When Sc2Ru4ZnGa [P4/mmm] is calculated with DFT (r2SCAN), the DOS within ~0.2 eV of EF is 1.045 states/eV per atom.